With PBE+D3(BJ), we obtain for CdCl2-type nickel chloride in No. 166 (-2% (0001) biaxial strain) (remark: doubtful) an average electron effective mass of 1.57 m_e.